NaAuZn2Sn (space group I4mm); hybrid DFT (HSE06); ΔH$_{f}$ -0.1 eV/atom
CaLiP (space group P6$_{3}$/mmc); PBEsol+D3; lowest zone-centre optic mode frequency (negative when imaginary) 72.88 cm^-1